When BaFeSn [P4/nmm] is calculated with r2SCAN, the magnetic moment per atom is 0.00 μB per atom.
When the (11-2) surface of Fe5PdSb4 [Cm] is calculated with r2SCAN, the surface formation energy is 0.43 J/m2.
When TiSi2O5 [P-1, triclinic] is calculated with r2SCAN+U (remark: the magnetic order is undecided), the largest local moment is 0.70 μB, the magnetisation μ0M is 0.11 T and the lowest energy among non-FM spin configurations, referenced to FM is 0.0 meV per magnetic atom.
We ran r2SCAN on Mn2AlC [P63/mmc, hexagonal] and found that its crystal density is 5.47 g/cm^3, its formation energy with respect to competing phases is -6 meV atom⁻¹, its atomization energy per atom is 4.62 eV/atom and its density of states at the Fermi level is 0.33 per eV per atom.